Calculated properties

Compound  Symmetry  System  Functional  Result
SrCrO2  P4/mmm  start: HSE06  DFT (HSE06)  HSE06 generalized Kohn–Sham gap underlying the G₀W₀ calculation 1.91 eV
Fe5Ru4Ge3  I4/mmm  -  DFT (r2SCAN)  average volume per atom 12.8 Å^3/atom